Calculated properties

Within r²SCAN+rVV10, 2,2,6,6-tetramethyl-3,5-heptanedione (enol) adsorbed on clean TiN(100) (supercell area of 1.78 nm²) (remark: not checked against measurements) is found to have a molecular adsorption energy (negative if bound) of -2.37 eV. the gas-phase dissociative electron attachment e⁻ + AsFCl → AsF⁻ + Cl was studied in PBE0-D3(BJ)//ωB97X-D3(BJ) (remark: not checked against measurements), where its reaction threshold energy from thermochemistry at 0 K equals 2.37 eV.